{"formula": "YCrMoO6", "sg": "P-31c", "xc": "hybrid DFT (HSE06)", "calculated bandgap [eV]": 2.71}
{"formula": "Mg2ScSn2", "sg": "Cmcm", "xc": "DFT (r2SCAN)", "interband contribution to ε_2 at 3 eV": 16, "interband contribution to ε_2 at 5 eV": 4.9}
{"formula": "BaCeTcN4", "sg": "P21/m", "xc": "DFT (r2SCAN)", "calculated minimum direct band gap [eV]": 0.30}
{"formula": "AgC4N3", "sg": "Ima2", "xc": "r²SCAN+rVV10", "K_0 [GPa]": 29}
{"formula": "AuCs5P2", "sg": "P63/mmc", "xc": "r²SCAN+rVV10", "enthalpy of formation [eV/atom]": -0.49}
{"formula": "Ir6Y5Zr", "sg": "Immm", "xc": "DFT (r2SCAN)", "Bader partial charge averaged over Y sites [e]": 1.69, "Bader partial charge averaged over Zr sites [e]": 1.78, "Bader partial charge averaged over Ir sites [e]": -1.71}
{"formula": "Ba2In3Mg5", "sg": "P-4m2", "xc": "DFT (r2SCAN)", "Bader partial charge averaged over Ba sites [e]": 1.17, "Bader partial charge averaged over Mg sites [e]": 0.25, "Bader partial charge averaged over In sites [e]": -1.19}
{"formula": "AgAlMg", "sg": "Imma", "xc": "DFT (r2SCAN)", "interband contribution to ε_2 at 0.5 eV": 40, "interband contribution to ε_2 at 0.75 eV": 68, "interband contribution to ε_2 at 1 eV": 64, "interband contribution to ε_2 at 1.25 eV": 42, "interband contribution to ε_2 at 1.5 eV": 44, "interband contribution to ε_2 at 2 eV": 29}
{"formula": "Li2SnZn", "sg": "Fm-3m", "xc": "DFT (r2SCAN)", "unscreened Drude plasma energy [eV]": 7.07, "first (lowest) plasmon energy [eV]": 12.70, "plasmonic quality factor −ε_1/ε_2 at 633 nm": 0.30, "solar energy absorption of an opaque layer [%]": 27, "luminous transmittance of a 10 nm thick film [%]": 11, "mean ε2 over 800–2500 nm (interband only, no Drude term)": 21}
{"formula": "AuLa3Se7Si", "sg": "P63", "xc": "r²SCAN+rVV10", "band-gap shift per unit pressure [meV/GPa]": -21.2, "calculated hydrostatic deformation potential of the gap (dE_g/dlnV) [eV]": 1.28, "calculated direct band gap deformation potential ∂E_g,dir/∂ln V [eV]": 0.59, "bulk modulus of elasticity [GPa]": 60.5}
{"formula": "La4Pd2Ru", "sg": "C2/m", "xc": "DFT (r2SCAN)", "remark": "metallic, and in good metals electrons carry most of the heat", "B/G ratio": 3.00, "longitudinal elastic wave velocity (v_l) [km s⁻¹]": 3.16, "v_t [km s⁻¹]": 1.52, "average sound speed v_avg [km s⁻¹]": 1.71, "Debye temperature (Θ_D) [K]": 167, "κ_min [W/m·K]": 0.37}
{"formula": "CaMg2Y", "sg": "P4/mmm", "xc": "DFT (r2SCAN)", "ε_1 at 633 nm": -3.4, "imaginary relative permittivity (2nk) at 633 nm": 11}
{"formula": "RbKSn2Br6", "sg": "R3", "xc": "r²SCAN+rVV10", "magnitude of e²qQ/h at the K site [MHz]": 1.39, "highest NQR transition frequency for K [MHz]": 0.695}
{"formula": "B4Co4Y", "sg": "P42/n", "xc": "DFT (r2SCAN)", "elastic shear modulus [GPa]": 124, "Young's modulus E [GPa]": 314, "Poisson coefficient": 0.27, "ρ [g/cc]": 6.78, "bulk modulus of elasticity [GPa]": 223, "universal anisotropy": 0.27}
{"formula": "Ba3Bi4Rh2", "sg": "C2/m", "xc": "r²SCAN+rVV10", "elastic stiffness C11 [GPa]": 63.3, "elastic stiffness C12 [GPa]": 41.5, "elastic stiffness C13 [GPa]": 26.9, "elastic stiffness C22 [GPa]": 92.8, "elastic stiffness C23 [GPa]": 29.1, "elastic stiffness C33 [GPa]": 75.4}
{"formula": "O4PPu monazite", "xc": "hybrid DFT (HSE06)", "calculated minimum direct band gap [eV]": 3.51}